Simulation summary

Crystal  Symmetry  Case  Theory  Remark  Result  expt.
monoclinic Na6LiAl3Ge2O12  No. 7  -  r2SCAN  -  ΔH_f -2.39 eV/atom  -
tetragonal W7Tc5Zn2Si22  No. 123  -  r2SCAN  -  magnetic moment 0.00 μB/atom  -
TlMo3Se3  P63/m  (10-10) surface  r2SCAN  -  workfunction 3.80 eV  -
monoclinic ordered Hg0.75Cd0.25O  No. 5  -  HSE06  -  theoretical smallest direct band-gap energy E_g,dir 2.19 eV; theoretical band gap in the presence of spin-orbit coupling 2.23 eV  -
BaSr2(O2)3  C2/m  -  r2SCAN  -  crystallographic density D_x 5.09 g/cm^3; E_hull (compound itself excluded from the hull) 15 meV per atom; E_coh per atom 4.60 eV/atom  -
rhombohedral ordered Cd0.8Zn0.2Te0.4Se0.6  No. 160  -  the study of doping limits (r2SCAN, against HSE06's band edges)  -  p-type doping limit relative to the valence band maximum -0.50 eV; n-type doping limit below the conduction band minimum -0.65 eV  -
rhombohedral NaLa12Sn2VO24  No. 148  -  r2SCAN  the magnetic order is undecided  magnetic moment 0.05 μB/atom  -
rhombohedral Ag8MgAl7O16  No. 166  -  r2SCAN  -  crystallographic density D_x 6.23 g/cm^3; E_hull (compound itself excluded from the hull) 17 meV per atom; E_coh per atom 5.07 eV/atom; N(E_F) 0.27 per eV per atom  -
hexagonal scandium monosulfide (ScS)  No. 194  -  PBEsol  -  crystallographic density D_x 3.68 g/cm^3; E_hull (compound itself excluded from the hull) 66 meV per atom; N(E_F) 0.61 per eV per atom  ScS (Fm-3m): density = 3.59 g/cm³ (pycnometry)
ScW3B4  Amm2  (100) surface  PBEsol  -  workfunction 2.86 eV  -
CdHfO3  R-3  (10-17) surface  r2SCAN  -  surface energy γ 0.92 J m⁻²  -
monoclinic Ag2BeSiO4  No. 7  neutral Va_O center  r2SCAN  -  vacancy-induced Δμ_tot 0.00 μB  -